DFT results

compound	functional	d_min(adatom–W) at the lowest-energy adsorption site [Å]	elevation above the unadsorbed surface's outermost atom at the energetically lowest site [Å]	Bader charge in the most favourable adsorption site [e]	absolute value of the Hirshfeld-projected spin moment on the adatom, most stable site [μB]
a single H adatom on bare WC(0001), ending in W	r2SCAN+rVV10	1.97	1.00	-0.58	0.00